LaYAu$_{8}$Ag$_{4}$ (space group P4/mmm) by PET-OMAD-S (machine-learned potential) => shear modulus (Hill average) 17.50 GPa, Young's modulus (Hill average) 49.93 GPa, highest zone-centre vibration of the computed cell 220.6 cm⁻¹, energy of mixing from LaAu4Ag2 and YAu4Ag2 in the I4/mmm structure 2.815 meV/atom, Poisson's ratio (Hill average) 0.426
SrMg$_{3}$Cu (space group P2$_{1}$/m), neutral $\mathrm{V_{Sr}}$, relative to the pure elements, supercell of 60 atoms by r2SCAN => formation energy 1.91 eV
NaLiTe(100) surface (space group P4/nmm), film thickness 11.2 Å by sX-LDA => electron affinity 2.93 eV
TaSi$_{4}$C$_{5}$ (space group P3m1), $\mathrm{Ga_{Ta}}$, 1 of 4 replaced by PBEsol => substitution energy -0.14 eV
HgSe(100) surface (space group Pmn2$_{1}$), film thickness 9.8 Å by PBEsol => ionization energy 5.05 eV; vs experimental value: HgSe (F-43m): ionisation energy 5.8 eV (photoelectric threshold)
IrCo$_{7}$(11$\bar{2}$0) surface (space group R$\bar{3}$m), film thickness 3.8 Å by r2SCAN (remark: doubtful: the cell isn't fully relaxed) => density of states within about 0.2 eV of the Fermi level 0.976 states/eV per atom, spin polarisation near the Fermi level -67.56 %, largest spin moment on one atom 2.149 μB
NbRu2Al (space group Fm-3m), Ge substituting for Al, 1 in 8 by r²SCAN-L => density of states within about 0.4 eV of the Fermi level 0.332 states/eV per atom
Y2C electride (space group R-3m), (10-11) surface, 12.2 Å film by MS-B86bl (remark: doubtful: it includes the strain energy of another functional's geometry) => surface energy 1.16 J/m²